Simulation summary

Calculations on the reaction [C6H6N]* + Mo(PhEt)2 → [C6H6N]Mo(PhEt)* + PhEt (Mo(PhEt)2 = bis(ethylbenzene)molybdenum) at a full inhibitor layer of aniline (bound by aniline → C6H6N* + ½ H2; 4.5 per nm²), less one molecule per cell, on bare TiN(100) (1.78 nm² cell, gas at 10 Pa) with transition-state theory on r2SCAN+rVV10 (remark: not checked against measurements; with estimated vibrations) yield a log10(ν_des / s⁻¹) of the gaseous product at 250 °C of 18.9 and a log10 of the desorption rate constant of the gaseous product in s⁻¹ at 250 °C of 12.1. Calculations on the reaction O-H* + Ru(EtCp)2 → O-Ru(EtCp)* + EtCpH (Ru(EtCp)2 = bis(ethylcyclopentadienyl)ruthenium) at a full inhibitor layer of trimethoxy(propyl)silane (bound by Si(nPr)(OMe)3 + H* → SiC5H13O2* + CH4O; 2.8 per nm²), less one molecule per cell, on amorphous SiO2 with 4.1 OH/nm² (surface cell area 1.45 nm², p = 10 Pa) with transition-state theory on r2SCAN+rVV10 (remark: not checked against measurements; one patch of a glass that a learned potential made; the slab has a lower form; with estimated vibrations) yield a log10(ν_des / s⁻¹) of the gaseous product at 250 °C of 20.5.